Computed values

## TiZrSi₄ (P2₁/m), (0 1 0) slab, thickness t = 7.3 Å
optB88-vdW results
work function: 4.31 eV

## WP (P-6m2), (11-20) surface, 11.2 Å film
revPBE results
work function: 4.37 eV

## Co₂LaGe₂ (I4/mmm), (1 0 0) slab, thickness t = 4.0 Å
r²SCAN results
work function: 3.98 eV

## MoCoSi (Pnma), (100) surface, 9.1 Å film
GGA-PBE results
work function: 4.78 eV

## Al₂GaSrSi (P3̄m1), (112̄0) slab, thickness t = 6.3 Å
r²SCAN results
work function: 3.51 eV

## ScMg₂ (P6₃/mmc), (101̄0) slab, thickness t = 5.5 Å
r²SCAN results
work function: 3.53 eV

## Pd5Ni (P-3m1), (10-10) surface, 9.6 Å film
r²SCAN results
work function: 4.84 eV

## Mo₂Nb (P3̄m1), (101̄0) slab, thickness t = 7.9 Å
AM05 results
remark: doubtful: the cells may differ in a second way, such as a distortion that only some of them made, so their differences needn't come from the stated change
work function: 3.72 eV